DFT results

short-circuited Co/wz-Al0.86Sc0.14N/Co heterostructure with all layers (0001)-oriented, abrupt-interface single-domain model, film of 8 cation layers, zigzag-chain ordering of the minority cation, hcp Co coherently strained to the film by PBEsol on r2SCAN+rVV10 geometries (remark: the same calculation in r2SCAN+rVV10 missed its lab check; an electrode reconstructed; includes any change in the interface's bonding) -> ΔφBn on switching P from pointing toward the electrode to pointing away from it -0.21 eV
wurtzite-type ZnO with cadmium substituted on 25% of the cation sites, film orientation (0001), -3% biaxial strain, single quasi-random Zn36Cd12O48 supercell, lowest unconstrained path located for switching 48 formula units by r2SCAN+rVV10 (remark: not checked against measurements) -> ΔEsw (switching barrier) 72.0 meV per formula unit
single oxygen vacancy near the interface between (100)-oriented orthorhombic HfO2 and the amorphous Al2O3 beneath it, 5.8 Å from interface 2 on the orthorhombic HfO2 side, site coordinated by 3 Hf by r2SCAN meta-GGA (remark: one site in one model; a metastable level in HSE06; the same calculation in HSE06 missed its lab check) -> Et − EV (0/-1, o-HfO2) 4.57 eV, Et − EV (-1/-2, o-HfO2) 4.54 eV
amorphous In2O3, O atom (bonded to 3 In; 3.74 Å from the defect) at interstitial H (charge +1; as a hydroxyl; nearest metals In at 2.4 Å, In at 2.6 Å, In at 2.7 Å, In at 2.9 Å and In at 3.0 Å) by LAK on r2SCAN geometries (remark: such values missed their lab check; a learned potential made the glass) -> ¹⁷O C_Q 4.43 MHz
iodine-passivated Ge(100)-2×1 surface with one iodine atom on each dimer atom, etch step (*Ge)2(*GeI)GeI + HI(g) → (*Ge)2GeI2 + *GeHI (HI breaking the Ge-Ge dimer bond), in-plane cell area of 1.28 nm² by transition-state theory on rev-vdW-DF2//r2SCAN+rVV10 (remark: r2SCAN+rVV10 missed its lab check on barriers) -> log base 10 of the number of barrier crossings per second per open site from the gas at 25 °C and 1 Torr -25.7, log base 10 of the number of barrier crossings per second per open site from the gas at 250 °C and 1 Torr -13.4, log base 10 of the number of barrier crossings per second per open site from the gas at 600 °C and 1 Torr -6.7, log base 10 of the per-second reaction rate constant of the adsorbed species at 25 °C -19.6, log base 10 of the per-second reaction rate constant of the adsorbed species at 250 °C -6.0
gaseous MoO2(iPr-amd), name: (N,N'-diisopropylacetamidinato)dioxomolybdenum by ωB97M-V//ωB97X-D3(BJ) (remark: not checked against measurements) -> adiabatic ionization energy 7.19 eV
α-cristobalite SiO2(101) at a hydroxyl coverage of 4.9 nm⁻² (one OH per silanol Si), reaction O-SnI3* + H2O → O-SnI2(OH)* + HI (co-reactant's ligand exchange; following O-H* + SnI4 → O-SnI3* + HI; the grafted Sn is bonded to one O of the surface), simulation cell of area 1.63 nm² by HSE06-D3(BJ)//r2SCAN+rVV10 (remark: r2SCAN+rVV10 missed its lab check on barriers; the saddle may be that of another motion) -> ΔE‡ relative to the adsorbed reactants 1.15 eV, barrier height measured from the separated reactants 0.40 eV, barrier for the reverse step from an intermediate 0.29 eV, overall energy barrier including desorption (largest rise from any state to a subsequent one) 1.58 eV
Al(acac)(CH3)2 → Al(acac)(CH3) + CH3, all adsorbed on Ru(10-11), acac: acetylacetonate by harmonic transition-state theory on r2SCAN+rVV10//rev-vdW-DF2 (remark: the same calculation in rev-vdW-DF2 missed its lab check on barriers) -> lg(k_fwd/s⁻¹) at 200 °C 11.8, lg(k_fwd/s⁻¹) at 300 °C 12.0, lg(k_fwd/s⁻¹) at 400 °C 12.1, base-10 logarithm of the per-site reverse rate constant in s⁻¹ at 300 °C and unit coverages 5.9, log10 of the reactive sticking coefficient at 300 °C 0.0